Simulation summary

Formula; Symmetry; Case; Theory; Remark; Result; measured
perovskite KFeF3; -; -; PBE; not the ground state; maximum atom-resolved spin moment 3.373 μ_B; ordered moment 4.4 μB (perovskite, for Fe, neutron diffraction)
spinel FeIn2S4; -; FM; PBEsol; -; atomic volume 20.7 Å^3/atom; -
orthorhombic As1 Ga2 In1 P2; Imm2; uniaxially strained by -2.4% along [100]; PBEsol; -; "a 3.882 Å; length of lattice vector b 12.02 Å; unit-cell parameter c 5.725 Å; mass density 4.864 g cm⁻³; average nearest-neighbor distance 2.402 Å; minimum distance from In to its nearest neighbors 2.543 Å"; -
tetragonal Ag1 Al2 Co1; P4/mmm; FM; LDA; doubtful: it includes the strain energy of another functional's geometry; formation energy -0.37 eV/atom; -